Computed values

Crystal, Symmetry, Theory, Largest static d for like polarisations [pm/V], Powder-averaged static d [pm/V]
Be1 Cl3 Cs1, No. 160, "r2SCAN, static, by perturbation theory", 0.81, 0.55
In1 Mg2 N4 P1, No. 31, "r2SCAN, static, by perturbation theory", 3.36, 2.268
defect chalcopyrite ZnIn₂Te₄, -, "r2SCAN, static, by perturbation theory", 111.33, 81.49
Nowotny–Juza LiZnAs, -, "r2SCAN, static, by perturbation theory", 119.79, 87.68
BN, Fmm2, "r2SCAN, static, by perturbation theory", 14.59, 9.986
Be1 Br3 Cs1, No. 160, "r2SCAN, static, by perturbation theory", 1.19, 0.80
Cu2 In2 S6 Si1, No. 9, "r2SCAN, static, by perturbation theory", 28.19, 16.13
As2 O6 S1, No. 18, "r2SCAN, static, by perturbation theory", 1.22, 0.892
B7 H8 O16 Sm1, No. 2, "the static χ⁽²⁾, static, by perturbation theory", 0.00, 0.00
cubic ZrOS, -, "r2SCAN, static, by perturbation theory", 26.74, 19.57
Bi2 S2 Te1, No. 160, "r2SCAN, static, by perturbation theory", 382.77, 257.63
Ag2 Mg1 Si1 Te4, No. 121, "r2SCAN, static, by perturbation theory", 94.82, 69.398
O26 Si4 Sr3 Ta6, No. 189, "r2SCAN, static, by perturbation theory", 0.59, 0.406
TlMgSbO₄·6H₂O, No. 31, "r2SCAN, static, by perturbation theory", 2.77, 1.24
MgZn2Se3, Cc, "r2SCAN, static, by perturbation theory", 16.82, 11.74
F6 Ge1 Li2, No. 150, "r2SCAN, static, by perturbation theory", 0.01, 0.0077